First-principles data

compound; symmetry; system; functional; remark; result
m-Hf0.5Zr0.5O2 (space group P21/c) with substitutional La at 6.25% and Si at 3.12% of cation sites plus charge-compensating vacancies at 1.56% of O sites; -; zero external stress, random alloy modelled by one Zr15Hf14La2SiO63 SQS; r²SCAN+rVV10; -; "lattice parameter β of the monoclinic cell 98.7 deg; volume/cation 35.48 Å^3"
SiH2Br2/t-MoSi2(112) (Si-terminated); -; -; detailed balance with unit sticking on optB88-vdW//rev-vdW-DF2; the same calculation in rev-vdW-DF2 missed its lab check on binding energies; "log10(k_des/s⁻¹) at 200 °C 11.1; log10(k_des/s⁻¹) at 300 °C 11.9; log10(k_des/s⁻¹) at 400 °C 12.5"
Ir5 cluster on freestanding monolayer MoS2 with one in 16 top S atoms missing; -; unreacted on the surface; rev-vdW-DF2; "the same calculation in r2SCAN+rVV10 missed its lab check; rests on an intact structure that is metastable against reacting with the surface"; energy of the heaped or upright form less the flat-lying form -1.84 eV
Ta; Im-3m; under uniaxial tension along [111], all other stress components relaxed; r²SCAN; "the structure may change to another form before the highest stress; past the first instability in r2SCAN"; "volumetric strain at a tensile strain of 22.5% 7.9 %; volumetric strain at a tensile strain of 25% 9.0 %; volumetric strain at a tensile strain of 27.5% 10.2 %; volumetric strain at a tensile strain of 30% 11.4 %; volumetric strain at a tensile strain of 32.5% 12.6 %; volumetric strain at a tensile strain of 35% 13.5 %"
Si dangling bond (back-bonded to two Ge and one O) near the HfO2/SiO2/Si0.75Ge0.25(001) interface with Si0.75Ge0.25 strained to Si; -; 0.4 Å into the Si0.75Ge0.25 from interface 4, the lower (001) face of Si0.75Ge0.25 against SiO2, total charge 0, reaction: Si• + H2 → Si-H + H; HSE06 + transition-state theory with a kT/h prefactor; "one path at one site in one model; the released atom ends up bonded, not free; this method missed its lab check"; "log10 of the ZPE-corrected forward rate constant in s⁻¹ at 125 °C 2.2; log10 of the ZPE-corrected forward rate constant in s⁻¹ at 400 °C 6.8"
elementary step cyclo[CH(O)CH2CH2CHCHCH]* + O* -> cyclo[CH(O)CH2CHCHCHCH]* + OH* on the Mo(110) surface; -; -; optB88-vdW//rev-vdW-DF2; not checked against measurements; energy of reaction with all species adsorbed separately 0.56 eV
gas-phase dissociative attachment (e + TiCl3(NC4H8) → NC4H8⁻ + TiCl3); -; ligand: pyrrolidino; PBE0-D3(BJ)//ωB97X-D3(BJ); not checked against measurements; thermochemical threshold Eth(0 K) 2.57 eV
single platinum atom on the (111) face of nickel; -; -; RPBE; -; "nearest Ni neighbor distance in the transition-state geometry of the most favorable hop 2.39 Å; adatom z coordinate at the saddle point of the easiest hop, with the clean surface's topmost atom at z = 0 1.91 Å; net Bader charge at the saddle point of the lowest-energy hopping path -0.40 e; absolute Hirshfeld spin moment of the adatom at the saddle point of the easiest hop 0.41 μB"